First-principles data

Compound & Space group & System & Method & Remark & Result \\
\hline
Ba$_{3}$Ca$_{3}$As$_{4}$P$_{2}$ & P$\bar{6}$2m, No. 189 & - & r²SCAN+rVV10 & - & root-mean-square displacement of phosphorus along the c axis at 298 K 0.104 Å; rms displacement of P perpendicular to c at 298 K 0.112 Å \\
Ag$_{3}$PSe$_{4}$ & Pmn2$_{1}$, No. 31 & - & r2SCAN meta-GGA & - & vibrational free energy at 50 K 24 meV per atom; vibrational free energy at 100 K 16 meV per atom; vibrational free energy at 200 K -13 meV per atom; vibrational free energy at 298 K -52 meV per atom; vibrational free energy at 600 K -218 meV per atom; vibrational free energy at 1000 K -496 meV per atom \\
BaSr$_{3}$Bi$_{4}$O$_{12}$ & P1, No. 1 & free carriers (electrons) & HSE06 + SOC & - & maximum S²σ/τ at 300 K 5.6 ×10¹⁰ W/(m K² s); maximum S²σ/τ at 600 K 20 ×10¹⁰ W/(m K² s); maximum S²σ/τ at 900 K 38 ×10¹⁰ W/(m K² s) \\
zircon-type LuAsO$_{4}$ & - & - & r2SCAN meta-GGA & - & static k value 9.5 \\
Mg$_{3}$Se$_{2}$S & Immm, No. 71 & - & r2SCAN meta-GGA & - & Mg–S nearest-neighbor distance 2.62 Å; Mg–Se nearest-neighbor distance 2.70 Å \\
IrSF & P3m1, No. 156 & - & r²SCAN + SOC & The undoped crystal's own electrons and holes change the coefficient by 10 μV/K or more up to 10¹⁸ per cm³ at 900 K, and the second set's often at heavier doping and lower temperature too. Those values hang on the gap, and on giving electrons and holes the same relaxation time. r2SCAN usually makes a gap too narrow. HSE06 gives these bands a gap of 1.90 eV & intrinsic electrical conductivity in the a direction divided by the relaxation time at 600 K 0.00011 ×10¹⁸ per Ω m s; intrinsic electrical conductivity in the a direction divided by the relaxation time at 900 K 0.0090 ×10¹⁸ per Ω m s; intrinsic σ/τ along c at 600 K 0.00021 ×10¹⁸ per Ω m s; intrinsic σ/τ along c at 900 K 0.014 ×10¹⁸ per Ω m s \\
A-site-ordered perovskite Fe4Cu3ErO12 & - & - & r²SCAN+U & 4f levels left out & energy above the convex hull 33 meV per atom; D$_{calc}$ 6.46 g/cm^3; non-4f contribution to the total magnetic moment 0.00 μB per formula unit \\
Rb$_{2}$Cd(SeO$_{3}$)$_{2}$ & R$\bar{3}$m, No. 166 & - & r2SCAN meta-GGA & - & ε$_{∞}$ 3.04; ionic contribution to the dielectric constant 4.66; n 1.74; birefringence Δn 0.166; reflectivity below the band gap 0.074; α$_{e}$ 18.2 Å³ per formula unit \\
TiGeO4 & Cmmm & at 300 K & r2SCAN meta-GGA & - & median speed of heat-carrying phonons along the highest-κ direction 4.5 km/s; median lifetime of phonons carrying heat along the best-conducting direction 4.0 ps \\
β-NiB$_{4}$O$_{7}$ & - & - & r²SCAN+U & - & pressure derivative of the highest mode frequency 3.8 cm-1/GPa; −∂ln ν/∂ln V for the topmost phonon mode 0.74; minimum phonon Gruneisen parameter with a low-frequency cutoff of 50 cm-1 -0.9; K 233 GPa \\
HgCd3Te4 & I-42m & at 300 K & r²SCAN+rVV10 & - & κ$_{ph}$ 1.2 W/(m·K); κ$_{L}$ (isotopically pure) 1.2 W/(m·K); lattice thermal conductivity at a grain size of 100 nm 0.80 W/(m·K); phononic thermal diffusivity 1.1 mm²/s; constant-volume heat capacity 1.17 MJ/(m³ K); mode-heat-capacity-weighted average anharmonic linewidth as a percentage of frequency 4.3 \\
Zn$_{3}$SeS$_{2}$ & Cc, No. 9 & - & r2SCAN meta-GGA & - & ε$_{∞}$ 5.76; ionic contribution to the dielectric constant 3.13; n 2.40; birefringence Δn 0.003; reflectivity below the band gap 0.169; α$_{e}$ 18.1 Å³ per formula unit \\
Tm$_{2}$Ge$_{2}$O$_{7}$ & P4$_{1}$2$_{1}$2, No. 92 & at 600 K & r2SCAN meta-GGA & - & a-axis lattice thermal conductivity of a single 100 nm grain 1.9 W/(m·K); lattice thermal conductivity along the b axis within a single 100 nm grain 1.9 W/(m·K); κ$_{L}$ along c in a single 100 nm grain 2.3 W/(m·K) \\
Rb$_{2}$In$_{2}$As$_{2}$O & C2/m, No. 12 & - & r²SCAN+rVV10 & - & rms atomic displacement of rubidium per Cartesian direction at 0 K 0.053 Å; rms atomic displacement of indium per Cartesian direction at 0 K 0.039 Å; rms atomic displacement of arsenic per Cartesian direction at 0 K 0.045 Å; rms atomic displacement of oxygen per Cartesian direction at 0 K 0.077 Å \\
LaScS$_{3}$ & Pnma, No. 62 & - & r2SCAN meta-GGA & - & vibrational free energy at 50 K 36 meV per atom; vibrational free energy at 100 K 33 meV per atom; vibrational free energy at 200 K 16 meV per atom; vibrational free energy at 298 K -10 meV per atom; vibrational free energy at 600 K -135 meV per atom; vibrational free energy at 1000 K -358 meV per atom \\
G-phase Ta$_{6}$Ni$_{16}$Si$_{7}$ & - & - & r2SCAN meta-GGA & - & average linear thermal expansion coefficient at 300 K 8.2 ppm/K; mean CLTE, 300 K to 1000 K 8.9 ppm/K; direction-averaged linear thermal expansivity at 300 K from a full quasi-harmonic calculation 8.6 ppm/K; electronic contribution to the CTE 0.1 ppm/K; Grüneisen parameter γ at 300 K 1.92; isochoric temperature derivative of pressure at 300 K 6.0 MPa/K \\
Y3In3ZrSe8 & R-3m & holes & HSE06 + SOC & - & Seebeck coefficient α for a doping density of 1e+18/cm³ at 900 K 210 μV K⁻¹; Seebeck coefficient α for a doping density of 1e+19/cm³ at 900 K 252 μV K⁻¹; Seebeck coefficient α for a doping density of 1e+20/cm³ at 900 K 109 μV K⁻¹ \\
BaCaMgSb2 & Cmc2_1, no. 36 & for T = 600 K & r²SCAN+rVV10 & - & heat-carrier mean free path (median) 14 nm; median speed of heat-carrying phonons 2.0 km/s; median heat-carrier lifetime 5.9 ps \\
Ba$_{5}$As$_{4}$ & Cmce, No. 64 & - & r²SCAN+rVV10 and r²SCAN & - & Fröhlich α (holes) 1.55; polaronic binding energy of a hole 27 meV; polaron-renormalised hole mass 0.90 mₑ; average energy of the polar longitudinal-optic modes 17 meV \\
Ac & Fm$\bar{3}$m, No. 225 & - & r2SCAN meta-GGA & - & first-neighbor distance r(Ac–Ac) 4.03 Å \\
BaGa2O4 & P6322 & - & r2SCAN meta-GGA & - & computed energy gap 3.72 eV \\
orthorhombic SiSe$_{2}$ & Ibam, No. 72 & at 300 K & r²SCAN+rVV10 & - & median speed of heat-carrying phonons along the highest-κ direction 3.8 km/s; median lifetime of phonons carrying heat along the best-conducting direction 6.0 ps \\
ZnGeAsP & Cc, No. 9 & p-type carriers & HSE06 + SOC & - & Seebeck coefficient α for a doping density of 1e+18/cm³ at 900 K 642 μV K⁻¹; Seebeck coefficient α for a doping density of 1e+19/cm³ at 900 K 445 μV K⁻¹; Seebeck coefficient α for a doping density of 1e+20/cm³ at 900 K 259 μV K⁻¹; Seebeck coefficient α for a doping density of 1e+21/cm³ at 900 K 110 μV K⁻¹ \\
GaAsO$_{4}$ & C222$_{1}$, No. 20 & p-type carriers & HSE06 + SOC & The holes are so heavy that they may hop rather than move in bands, which the calculation assumes & Seebeck coefficient α for a doping density of 1e+18/cm³ at 600 K 834 μV K⁻¹; Seebeck coefficient α for a doping density of 1e+19/cm³ at 600 K 636 μV K⁻¹; Seebeck coefficient α for a doping density of 1e+20/cm³ at 600 K 438 μV K⁻¹; Seebeck coefficient α for a doping density of 1e+21/cm³ at 600 K 242 μV K⁻¹ \\
LaPdAu$_{4}$ & P$\bar{6}$m2, No. 187 & - & r2SCAN meta-GGA & - & (1/ρ)(dρ/dT) at 300 K 0.34 % per K; volume resistivity at 77 K 8.2 μΩ cm; resistivity of a 8 nm nanowire along the most favorable of the three axes at 300 K 27 μΩ cm; current-weighted average electron MFP ⟨ℓ⟩ at 300 K 4.6 nm; Drude momentum relaxation time at 300 K 6.5 fs; electronic thermal conductivity from the Wiedemann–Franz law at 300 K 21 W/(m·K) \\
SrCuNb2O6F & I-4m2 & electrons & HSE06 + SOC & - & maximum S²σ/τ at 300 K 11 ×10¹⁰ W/(m K² s); maximum S²σ/τ at 600 K 22 ×10¹⁰ W/(m K² s); maximum S²σ/τ at 900 K 33 ×10¹⁰ W/(m K² s) \\
Ba$_{3}$Ti$_{2}$O$_{7}$ & Fmm2, No. 42 & - & r2SCAN meta-GGA & - & rms atomic displacement of barium per Cartesian direction at 298 K 0.076 Å; rms atomic displacement of titanium per Cartesian direction at 298 K 0.067 Å; rms atomic displacement of oxygen per Cartesian direction at 298 K 0.083 Å \\
AlPO4·2H2O & P21/c & - & r2SCAN meta-GGA & - & highest lattice vibrational frequency 3560 cm-1; highest zone-center longitudinal optical phonon frequency 3560 cm-1; average phonon wavenumber 905 cm-1; θ$_{D}$ (from mean phonon frequency) 1736 K; maximum phonon gap 1503 cm-1; zero-point energy (ZPE) 168.3 meV per atom \\
ordered Bi$_{2}$Te$_{2.5}$S$_{0.5}$ & Cm, No. 8 & at 300 K & r²SCAN+rVV10 & - & cubic anharmonicity of the forces at classical thermal amplitudes as a percentage of the harmonic term 21; four-phonon share of heat-carrying phonon scattering in per cent 9; tunnelling contribution as a percentage of thermal conductivity 12 \\
NiAuF6 & R-3 & - & r²SCAN+U & - & rms atomic displacement of nickel per Cartesian direction at 298 K 0.088 Å; rms atomic displacement of gold per Cartesian direction at 298 K 0.081 Å; rms atomic displacement of fluorine per Cartesian direction at 298 K 0.116 Å \\
Ni$_{2}$Ga$_{3}$ & P$\bar{3}$m1, No. 164 & - & r2SCAN meta-GGA & - & a-axis plasma energy 5.9 eV; ħω_p,c 4.6 eV \\
Y$_{2}$RuO$_{6}$ & P2$_{1}$/c, No. 14 & - & r2SCAN meta-GGA & - & root mean square displacement (RMSD) of O along the crystallographic a axis at 298 K 0.089 Å; u$_{rms}$(O) along b at 298 K 0.085 Å; root-mean-square displacement of oxygen along the c axis at 298 K 0.087 Å \\